DFT results

We ran r²SCAN on NaBiHf2O6 (space group No. 146) (uniaxial strain ε = +2% along [11-20]) and found that its volume is 14 Å³ per atom.
We ran HSE06 on Ba2TlSbO6 (space group No. 87) (P = 4 GPa) and found that its volume is 14 Å³ per atom.